Computed values

Sb2Se2Te in R-3m, Ta incorporated on the Sb sublattice, sublattice concentration 1/14 by HSE (remark: doubtful: it includes the strain energy of another functional's geometry) => substitution energy E_sub -0.06 eV
RuAl6 in Cmcm, Mg incorporated on the Ru sublattice, sublattice concentration 1/4 by r2SCAN+rVV10 => substitution energy E_sub 4.39 eV
Rh3Ga5 in P-1, Ge incorporated on the Ga sublattice (site 3 of 5), sublattice concentration 1/20 by r2SCAN+SOC (remark: doubtful: it includes the strain energy of another functional's geometry) => substitution energy E_sub 0.50 eV
Fe5B2Si in I4/mcm, Ni incorporated on the Fe sublattice (3-fold site), sublattice concentration 1/20 by r²SCAN => substitution energy E_sub 0.18 eV
YZn2Al2 in I4/mmm, Ga incorporated on the Al sublattice, sublattice concentration 1/10 by LDA (remark: doubtful: it includes the strain energy of another functional's geometry) => substitution energy E_sub -0.03 eV
CrRh3 in Pm-3m, Fe incorporated on the Cr sublattice, sublattice concentration 1/8 by r2SCAN+rVV10 => substitution energy E_sub 0.29 eV
SrRhGeSi2 in I4mm, Cu incorporated on the Si sublattice, sublattice concentration 1/10 by r²SCAN => substitution energy E_sub 0.96 eV
TaNb2WS8 in R3m, Br substituting for S (site 5 of 8), 1 in 24 by HSE06+D3(BJ) => substitution energy E_sub -0.11 eV
Ta4WTiC6 in P3m1, Nb incorporated on the Ta sublattice (site 2 of 4), sublattice concentration 1/16 by GGA-PBEsol => substitution energy E_sub 0.14 eV
Ba3La4O9 in R3, Lu incorporated on the La sublattice (site 4 of 4), sublattice concentration 1/8 by r2SCAN+SOC (remark: doubtful: it includes the strain energy of another functional's geometry) => substitution energy E_sub -0.94 eV
In5AlP2As4 in P3m1, Te incorporated on the P sublattice (next to 3 Al and 1 In), sublattice concentration 1/8 by GGA-PBEsol (remark: doubtful) => substitution energy E_sub 0.23 eV
Ta5AlSi2 in Fmmm, In incorporated on the Al sublattice, sublattice concentration 1/4 by HSE => substitution energy E_sub 1.39 eV
L12 NbRu3, Mn incorporated on the Nb sublattice, sublattice concentration 1/8 by AM05 (remark: doubtful: it includes the strain energy of another functional's geometry) => substitution energy E_sub 1.26 eV
NbVC in P3m1, P substituting for C (next to 6 V), 1 in 12 by r2SCAN+SOC => substitution energy E_sub 0.89 eV
LaBiTe in Pnma, Sr incorporated on the La sublattice, sublattice concentration 1/8 by r2SCAN+SOC (remark: doubtful: it includes the strain energy of another functional's geometry) => substitution energy E_sub 0.79 eV
CaMgAgGa in F-43m, Li incorporated on the Ag sublattice, sublattice concentration 1/8 by GGA-PBEsol => substitution energy E_sub 0.10 eV